Simulation summary

YSb (P4/mmm) by DFT (PBEsol) (remark: without LO-TO splitting) => highest zone-center phonon 116 cm⁻¹
HfPd2In (P4/mmm), -0.75% [100] uniaxial strain by DFT (PBEsol) (remark: without LO-TO splitting) => highest zone-center phonon 164 cm⁻¹
CdBr2, atomically thin sheet, +1% in-plane uniaxial strain perpendicular to the shortest lattice vector by BLYP (remark: without LO-TO splitting) => highest zone-center phonon 160 cm⁻¹
COTe (R3m) by optB88-vdW (remark: doubtful: the differences between the cells may be largely numerical noise or rounding; without LO-TO splitting) => highest zone-center phonon 1867 cm⁻¹